Calculated properties

| Compound | Case | Theory | Remark | Result |
|---|---|---|---|---|
| Br/Si(100)-(2×1) (1 ML, one Br per dimer atom) | Mo atom (in Cl2MoO2; bonded to 2 O and 2 Cl, and to Br of the surface) of reacted MoO2Cl2 (turned into BrCl2MoO2 (with Br from the slab, on Si)), surface concentration Γ = 0.85 nm⁻² | r²SCAN ΔSCF on r²SCAN+rVV10 geometries | its lab check passed, but had no case like this; its calibration, in a metal, may not carry over; other products may be lower; less sure, as electrons probably drifted into a level that the hole pulls down; functionals disagree widely; less sure for a transition metal in a compound | core-level Mo 3d5/2 binding energy (from the vacuum level of the adsorbate-free surface, calibrated to one measured line) 236.63 eV |
| bare Mo(110) | surface Mo atom (bonded to 10 Mo, and to O of the adsorbate; 0.1 Å above the adsorbate-free surface's top heavy atom; one of 2 alike) beside intact adsorbed Cr(CO)6, coverage 0.89 per nm² | r²SCAN ΔSCF on r²SCAN+rVV10 geometries | its lab check passed, but had no case like this | core-level Mo 3d5/2 binding energy (from the Fermi level, calibrated to one measured line) 227.85 eV; core-level Mo 3d5/2 binding-energy shift (relative to the substrate's own line) -0.04 eV; initial-state part of the Mo 3d5/2 shift (relative to the substrate's own line) 0.09 eV; final-state (screening) part of the Mo 3d5/2 shift (relative to the substrate's own line) -0.13 eV |